Calculated properties

compound & space group & method & result \\
\hline
Sc$_{2}$Te$_{3}$ & R$\bar{3}$m & r2SCAN+rVV10 & distance to the next valence band 0.00 eV \\
MgCrO$_{3}$ & Pnma & r2SCAN+U & site moments (Cr) 1.79 μB \\